Calculated properties

orthorhombic WV (Cmmm, orthorhombic), Ti substitutional on vanadium, doped with 6.25% titanium
functional: DFT-PBE
unit cell dimension a: 3.098 angstrom
unit-cell parameter b: 4.469 angstrom
lattice parameter c: 4.309 angstrom
doped-site bond distance d_avg, averaged over the 8 nearest neighbours: 2.718 angstrom
ΔV/V (per-atom volumes): 0.517 %

RbO3Cl (R3m)
functional: DFT-PBE
unit cell dimension a: 6.065 angstrom
experiment: a = 6.092, c = 8.173 Å (KBrO3 type)

orthorhombic ordered Mg0.75Zn0.25F2 (Pmmm, orthorhombic), Ag substitutional on Mg (site 3 of 3), 1 in every 9 substituted
functional: DFT-PBE
unit cell dimension a: 3.175 angstrom
unit-cell parameter b: 6.705 angstrom
lattice parameter c: 6.702 angstrom
doped-site bond distance d_avg, averaged over the 6 nearest neighbours: 2.215 angstrom
ΔV/V (per-atom volumes): 2.699 %

triclinic ordered Sb2Se1.5Te1.5 (P-1, triclinic), P substitutional on Te (3-fold site), 1 in every 9 substituted
functional: DFT-PBEsol
unit cell dimension a: 4.098 angstrom
unit-cell parameter b: 7.117 angstrom
lattice parameter c: 9.937 angstrom
doped-site bond distance d_avg, averaged over the 3 nearest neighbours: 2.648 angstrom
ΔV/V (per-atom volumes): -2.343 %

cubic NbLi3S4 (P-43m, cubic), As substitutional on S, doped with 25% arsenic
functional: DFT-r2SCAN
unit cell dimension a: 6.111 angstrom
doped-site bond distance d_avg, averaged over the 4 nearest neighbours: 2.724 angstrom

hexagonal MoHfN2 (P-6m2, hexagonal), Cr substitutional on Mo, 1 in every 9 substituted
functional: DFT-PBEsol
unit cell dimension a: 2.980 angstrom
lattice parameter c: 5.487 angstrom
doped-site bond distance d_avg, averaged over the 6 nearest neighbours: 2.208 angstrom
ΔV/V (per-atom volumes): -0.179 %

W4Se7S, sheet
functional: DFT-PBEsol
unit cell dimension a: 6.511 angstrom
thickness between the outermost atoms: 3.393 angstrom

full-Heusler AlMn2V, Ga substitutional on Al, 1 in every 8 substituted
functional: DFT-PBEsol
remark: doubtful
unit cell dimension a: 5.741 angstrom
doped-site bond distance d_avg, averaged over the 8 nearest neighbours: 2.491 angstrom
ΔV/V (per-atom volumes): -0.089 %

trigonal ordered Mg0.5Zn0.5O (P3m1, trigonal)
functional: DFT-PBEsol
unit cell dimension a: 3.262 angstrom
lattice parameter c: 15.40 angstrom

trigonal ZrHf2S6 (P-3m1, trigonal), As substitutional on S (site 2 of 3), 1 in every 24 substituted
functional: PBE+D3(BJ)
unit cell dimension a: 3.608 angstrom
lattice parameter c: 17.14 angstrom
doped-site bond distance d_avg, averaged over the 3 nearest neighbours: 2.684 angstrom
ΔV/V (per-atom volumes): -0.632 %

CuAu-ordered AlGaAs2 (P-4m2)
functional: DFT-PBE
unit cell dimension a: 4.060 angstrom
lattice parameter c: 5.728 angstrom

cubic AlNaCs2Cl6 (Fm-3m, cubic)
functional: DFT-PBEsol
unit cell dimension a: 10.20 angstrom